Simulation summary

Sr3Ga2O6 (space group I4/mmm, No. 139), element: Ga | an NMR calculation (GIPAW in r2SCAN-L) | Ω_max(⁷¹Ga): 252 ppm